Computed values

With r²SCAN+rVV10, we obtain for H2 adsorbed on a full inhibitor layer of 1,3-dimethylimidazol-2-ylidene (bound by IMe → C5H7N2* + ½ H2; 3.8 per nm²) on clean ruthenium (0001) surface (supercell area of 1.57 nm²) a shortest distance from the molecule's H to the surface's H of 2.63 Å and a net Bader charge of the adsorbed molecule of -0.01 e. With r²SCAN+rVV10, we obtain for H2 adsorbed on AlN(0001), with NH2 on three in four of the top Al atoms and NH3 on the rest, carrying the product of N-H* + Ru(EtCp)(dmpd) → N-Ru(EtCp)* + Hdmpd (supercell area of 1.00 nm²) (remark: the polar slab has an unscreened field; the precursor's own reaction is doubtful) a shortest distance from the molecule's H to the surface's H of 2.58 Å and a net Bader charge of the adsorbed molecule of 0.00 e.